First-principles data

formula  case  method  remark  unrelaxed charge transition level from E_VBM, +1 → 0 in the +1 geometry [eV]  vertical (Franck–Condon) +1 → 0 transition level below the CBM [eV]  unrelaxed charge transition level from E_VBM, 0 → +1 in the 0 geometry [eV]  vertical (Franck–Condon) 0 → +1 transition level below the CBM [eV]
melt-quenched amorphous N57.14Si42.86  Ru on the Si site, site-averaged  HSE06  this method missed its lab check in oxides; a learned potential made the glass  1.49  2.72  0.06  4.10